Calculated properties

We ran DFT (r2SCAN) on an O atom (bonded to 2 In and 2 Zn; 2.74 Å from the defect) at an O vacancy holding one H (charge +1; as H on metal; the missing O was bonded to 3 In and 1 Zn; nearest metals Zn at 2.0 Å, In at 2.3 Å, In at 2.4 Å, In at 2.8 Å and In at 2.8 Å) in amorphous In-Ga-Zn oxide (In:Ga:Zn = 5:1:6) (remark: not checked against measurements; a learned potential made the glass; without the cell's charged background, about 0.2 eV higher per unit of positive charge; with the core hole its sign may differ) and found that its initial-state O 1s binding energy relative to the average for oxygen in the defect-free film is -0.55 eV and its defect-induced initial-state shift in the O 1s binding energy of the same atom is -0.09 eV. We ran DFT (r2SCAN) on an O atom (bonded to 3 In; 3.24 Å from the defect) at an O vacancy holding two H (charge +2; as one H on metal and a hydroxyl; the missing O was bonded to 2 In and 1 Ga; nearest metals In at 2.0 Å, In at 2.1 Å, Ga at 2.8 Å, Ga at 3.0 Å and Ga at 3.4 Å) in amorphous mixed oxide of indium, gallium and zinc in the atomic proportions 3:2:1 (remark: not checked against measurements; a learned potential made the glass; without the cell's charged background, about 0.2 eV higher per unit of positive charge; with the core hole its sign may differ) and found that its initial-state O 1s binding energy relative to the average for oxygen in the defect-free film is 0.04 eV and its defect-induced initial-state shift in the O 1s binding energy of the same atom is 0.16 eV. When an O atom (bonded to 1 Ga and 2 Zn; 3.06 Å from the defect) at an O vacancy (charge +2; the missing O was bonded to 1 Ga and 3 Zn; nearest metals Zn at 2.0 Å, Zn at 2.4 Å, Zn at 2.6 Å, Ga at 2.6 Å and Zn at 3.0 Å) in amorphous Ga-Zn-O with Ga:Zn = 1:5 is calculated with DFT (r2SCAN) (remark: not checked against measurements; a learned potential made the glass; without the cell's charged background, about 0.2 eV higher per unit of positive charge; with the core hole its sign may differ), the initial-state O 1s binding energy relative to the average for oxygen in the defect-free film is -0.47 eV and the defect-induced initial-state shift in the O 1s binding energy of the same atom is 0.07 eV. We ran DFT (r2SCAN) on an O atom (bonded to 3 Ga; 2.55 Å from the defect) at an O vacancy with one H 2.8 Å away (charge -1; as H on metal; the missing O was bonded to 3 Ga; the metals nearest to the vacant site are Ga at 1.5 Å, Ga at 1.7 Å, Ga at 2.2 Å, Ga at 3.2 Å and Ga at 3.3 Å) in amorphous In-Ga-O with In:Ga = 1:5 (remark: not checked against measurements; a learned potential made the glass; metals trap two of the electrons, and in HSE06 such forms are almost never as stable as charge +1; without the cell's charged background, about 0.2 eV higher per unit of positive charge; with the core hole its sign may differ) and found that its initial-state O 1s binding energy relative to the average for oxygen in the defect-free film is -0.23 eV and its defect-induced initial-state shift in the O 1s binding energy of the same atom is -0.10 eV. When an O atom (bonded to 2 Ga and 1 Zn; 2.92 Å from the defect) at an O vacancy (charge 0; the missing O was bonded to 3 Ga; nearest metals Ga at 1.5 Å, Ga at 1.9 Å, Ga at 2.1 Å, Zn at 3.2 Å and Zn at 3.6 Å) in amorphous Ga-Zn-O with Ga:Zn = 1:1 is calculated with DFT (r2SCAN) (remark: not checked against measurements; a learned potential made the glass; includes a lasting rearrangement of the glass; with the core hole its sign may differ), the initial-state O 1s binding energy relative to the average for oxygen in the defect-free film is 0.11 eV and the defect-induced initial-state shift in the O 1s binding energy of the same atom is -0.34 eV. We ran DFT (r2SCAN) on an O atom (bonded to 2 In and 1 Ga; 3.64 Å from the defect) at an O vacancy with one H 2.5 Å away (charge -1; as H on metal; the missing O was bonded to 4 In; the metals nearest to the vacant site are In at 1.9 Å, In at 2.0 Å, In at 2.0 Å, In at 2.4 Å and In at 3.7 Å) in amorphous mixed oxide of indium, gallium and zinc in the atomic proportions 4:1:1 (remark: not checked against measurements; a learned potential made the glass; the structure isn't a minimum in HSE06; it may ionize in a larger cell; metals trap two of the electrons, and in HSE06 such forms are almost never as stable as charge +1; includes a lasting rearrangement of the glass; without the cell's charged background, about 0.2 eV higher per unit of positive charge; with the core hole its sign may differ) and found that its initial-state O 1s binding energy relative to the average for oxygen in the defect-free film is -0.28 eV and its defect-induced initial-state shift in the O 1s binding energy of the same atom is -0.04 eV. We ran DFT (r2SCAN) on an O atom (bonded to 3 In; 3.59 Å from the defect) at an O vacancy with one H 2.9 Å away (charge -1; as H on metal; the missing O was bonded to 1 In and 2 Ga; the metals nearest to the vacant site are Ga at 1.4 Å, Ga at 1.6 Å, In at 2.2 Å, Ga at 2.8 Å and Ga at 3.5 Å) in amorphous mixed oxide of indium, gallium and zinc in the atomic proportions 2:3:1 (remark: not checked against measurements; a learned potential made the glass; metals trap two of the electrons, and in HSE06 such forms are almost never as stable as charge +1; without the cell's charged background, about 0.2 eV higher per unit of positive charge; with the core hole its sign may differ) and found that its initial-state O 1s binding energy relative to the average for oxygen in the defect-free film is -0.52 eV and its defect-induced initial-state shift in the O 1s binding energy of the same atom is -0.08 eV. We ran DFT (r2SCAN) on an O atom (bonded to 4 In; 3.22 Å from the defect) at interstitial H (charge +1; as a hydroxyl; nearest metals Ga at 2.4 Å, In at 2.6 Å, In at 2.7 Å, In at 2.8 Å and In at 3.1 Å) in amorphous In-Ga oxide (In:Ga = 3:1) (remark: not checked against measurements; a learned potential made the glass; without the cell's charged background, about 0.2 eV higher per unit of positive charge; with the core hole its sign may differ) and found that its initial-state O 1s binding energy relative to the average for oxygen in the defect-free film is -0.08 eV and its defect-induced initial-state shift in the O 1s binding energy of the same atom is 0.14 eV. We ran DFT (r2SCAN) on an O atom (bonded to 3 Ga; 3.41 Å from the defect) at an O vacancy (charge 0; the missing O was bonded to 3 Ga; nearest metals Ga at 1.5 Å, Ga at 1.7 Å, Ga at 2.4 Å, Ga at 3.1 Å and Ga at 3.4 Å) in amorphous Ga-Zn oxide (Ga:Zn = 5:1) (remark: not checked against measurements; a learned potential made the glass; with the core hole its sign may differ) and found that its initial-state O 1s binding energy relative to the average for oxygen in the defect-free film is 0.09 eV and its defect-induced initial-state shift in the O 1s binding energy of the same atom is -0.08 eV. When an O atom (bonded to 3 In and 1 Zn; to 3 In without the defect; 2.98 Å from the defect) at an O vacancy (charge +2; the missing O was bonded to 3 In and 1 Zn; nearest metals Zn at 2.1 Å, In at 2.2 Å, In at 2.4 Å, In at 2.6 Å and In at 3.5 Å) in amorphous mixed oxide of indium, gallium and zinc in the atomic proportions 2:1:3 is calculated with DFT (r2SCAN) (remark: not checked against measurements; a learned potential made the glass; includes a lasting rearrangement of the glass; without the cell's charged background, about 0.2 eV higher per unit of positive charge; with the core hole its sign may differ), the initial-state O 1s binding energy relative to the average for oxygen in the defect-free film is 0.11 eV and the defect-induced initial-state shift in the O 1s binding energy of the same atom is 0.36 eV. When an O atom (neighbours Ga at 1.90 Å (which has 4 O), Zn at 1.97 Å (4 O), Zn at 2.03 Å (3 O), In at 2.17 Å (5 O); 2.61 Å from the defect) at an O vacancy (charge 0; the missing O was bonded to 1 Ga and 3 Zn; nearest metals Ga at 1.6 Å, Zn at 1.7 Å, Zn at 1.8 Å, Zn at 2.7 Å and Zn at 3.0 Å) in amorphous mixed oxide of indium, gallium and zinc in the atomic proportions 1:3:6 is calculated with DFT (r2SCAN) (remark: not checked against measurements; a learned potential made the glass; with the core hole its sign may differ), the initial-state O 1s binding energy relative to the average for oxygen in the defect-free film is 0.91 eV and the defect-induced initial-state shift in the O 1s binding energy of the same atom is 0.22 eV. When an O atom (bonded to 4 Zn; 2.85 Å from the defect) at two interstitial H from a split H2 (charge 0; as one H on metal and a hydroxyl; the metals nearest to either H are Zn at 1.6 Å, Zn at 2.4 Å, Zn at 2.4 Å, Zn at 2.5 Å and In at 2.6 Å) in amorphous In-Zn-O with In:Zn = 1:2 is calculated with DFT (r2SCAN) (remark: not checked against measurements; a learned potential made the glass; with the core hole its sign may differ), the initial-state O 1s binding energy relative to the average for oxygen in the defect-free film is -0.10 eV and the defect-induced initial-state shift in the O 1s binding energy of the same atom is -0.03 eV. When an O atom (bonded to 2 In and 1 Zn; 3.76 Å from the defect) at an O vacancy (charge +2; the missing O was bonded to 2 In and 2 Zn; nearest metals In at 2.1 Å, In at 2.2 Å, Zn at 2.4 Å, Zn at 2.7 Å and Zn at 3.3 Å) in amorphous In-Zn-O with In:Zn = 1:1 is calculated with DFT (r2SCAN) (remark: not checked against measurements; a learned potential made the glass; without the cell's charged background, about 0.2 eV higher per unit of positive charge; with the core hole its sign may differ), the initial-state O 1s binding energy relative to the average for oxygen in the defect-free film is -0.25 eV and the defect-induced initial-state shift in the O 1s binding energy of the same atom is 0.10 eV. We ran DFT (r2SCAN) on an O atom (of a hydroxyl; neighbours In at 2.13 Å (which has 6 O), In at 2.29 Å (6 O), In at 2.31 Å (5 O); H at 0.989 Å; 0.99 Å from the defect) at interstitial H (charge +1; as a hydroxyl; nearest metals In at 2.3 Å, In at 2.6 Å, In at 2.7 Å, In at 2.7 Å and Ga at 3.0 Å) in amorphous In-Ga oxide (In:Ga = 2:1) (remark: not checked against measurements; a learned potential made the glass; without the cell's charged background, about 0.2 eV higher per unit of positive charge; with the core hole its sign may differ) and found that its initial-state O 1s binding energy relative to the average for oxygen in the defect-free film is 0.50 eV and its defect-induced initial-state shift in the O 1s binding energy of the same atom is 0.89 eV. We ran DFT (r2SCAN) on an O atom (bonded to 2 Ga and 1 Zn; 2.61 Å from the defect) at an O vacancy holding one H (charge -1; as H on metal; the missing O was bonded to 3 Ga; nearest metals Ga at 1.6 Å, Ga at 1.7 Å, Ga at 2.2 Å, Zn at 3.3 Å and Ga at 3.5 Å) in amorphous Ga-Zn-O with Ga:Zn = 2:1 (remark: not checked against measurements; a learned potential made the glass; metals trap two of the electrons; without the cell's charged background, about 0.2 eV higher per unit of positive charge; with the core hole its sign may differ) and found that its initial-state O 1s binding energy relative to the average for oxygen in the defect-free film is -0.41 eV and its defect-induced initial-state shift in the O 1s binding energy of the same atom is -0.23 eV. When an O atom (bonded to 3 Ga; 2.48 Å from the defect) at interstitial H (charge +1; as a hydroxyl; nearest metals Ga at 2.3 Å, Ga at 2.4 Å, In at 2.8 Å, Ga at 3.0 Å and Ga at 3.0 Å) in amorphous In-Ga oxide (In:Ga = 1:2) is calculated with DFT (r2SCAN) (remark: not checked against measurements; a learned potential made the glass; without the cell's charged background, about 0.2 eV higher per unit of positive charge; with the core hole its sign may differ), the initial-state O 1s binding energy relative to the average for oxygen in the defect-free film is -0.42 eV and the defect-induced initial-state shift in the O 1s binding energy of the same atom is 0.15 eV.